monoclinic MgSnN2O8 (space group C2/m, No. 12) by MACE-MPA-0+D3(BJ) (machine-learned potential) (remark: without LO-TO splitting) → highest zone-center phonon 1194 cm⁻¹
tetragonal strontium copper sulfide (SrCu2S4) (space group I41/a, No. 88) by MACE-MPA-0 (machine-learned potential) (remark: without LO-TO splitting) → highest zone-center phonon 352 cm⁻¹
cubic rubidium niobium telluride (Rb3NbTe4) (space group I-43m, No. 217) by PBEsol (remark: without LO-TO splitting) → highest zone-center phonon 250 cm⁻¹
trigonal PbZn7S7Se (space group P3m1, No. 156) by PET-MAD-S 1.6 (machine-learned potential) (remark: without LO-TO splitting) → highest zone-center phonon 322 cm⁻¹
Au5Li (space group P-62m) by PET-OMat-S (machine-learned potential) (remark: without LO-TO splitting) → highest zone-center phonon 272 cm⁻¹
tetragonal niobium titanium nitride (NbTiN) (space group P4/nmm, No. 129) by MACE-MPA-0 (machine-learned potential) (remark: without LO-TO splitting) → highest zone-center phonon 556 cm⁻¹
orthorhombic Ir2AgRh3Ni2Al8 (space group Amm2, No. 38) by MACE-MPA-0 (machine-learned potential) (remark: without LO-TO splitting) → highest zone-center phonon 363 cm⁻¹
tetragonal scandium niobium oxide (ScNbO4) (space group I41/amd, No. 141) by PBEsol (remark: without LO-TO splitting) → highest zone-center phonon 921 cm⁻¹
orthorhombic GdPdAl intermetallic (space group Pnma, No. 62) by PET-OMat-S (machine-learned potential) (remark: without LO-TO splitting) → highest zone-center phonon 258 cm⁻¹
tetragonal Lu3PdNi2 intermetallic (space group P4/mmm, No. 123) by PBEsol (remark: without LO-TO splitting) → highest zone-center phonon 146 cm⁻¹
BaAlGe (space group P-6m2) by PBEsol (remark: without LO-TO splitting) → highest zone-center phonon 340 cm⁻¹
monoclinic Li2SrGeS3Se (space group Cm, No. 8) by PET-OMat-S (machine-learned potential) (remark: without LO-TO splitting) → highest zone-center phonon 376 cm⁻¹
monoclinic C32H16O6 (space group P21/c, No. 14), P = 3 GPa by rVV10 (remark: doubtful: the cell isn't fully relaxed; without LO-TO splitting) → highest zone-center phonon 3179 cm⁻¹
orthorhombic Pb2GeO4 (space group Pnma, No. 62) by PBEsol (remark: without LO-TO splitting) → highest zone-center phonon 748 cm⁻¹
tetragonal cerium copper silicide (CeCu2Si2) (space group I4/mmm, No. 139), P = 12 GPa by r2SCAN (remark: without LO-TO splitting) → highest zone-center phonon 491 cm⁻¹
In2Al3As3Sb2 (space group Imm2) by PBEsol (remark: without LO-TO splitting) → highest zone-center phonon 345 cm⁻¹